We ran r²SCAN on interfacial F in the Cu(111)/Ta-TaN(0001) coincidence interface (Ta-terminated TaN, WC structure type) (minimum-energy site, areal solute density 1/0.66 nm⁻², commensurate 4:3 surface cells, θ = 30°, ε(TaN) = -0.6%, -0.6%) (remark: an idealized interface, with no sites tried inside the TaN; the two sides sheared, so it depends on the coverage) and found that its shortest F-Ta distance from the solute is 2.03 Å, its shortest F-Cu distance from the solute is 2.48 Å, its Bader charge of the F solute is -0.79 e and its Voronoi volume of the F solute is 12.2 Å³.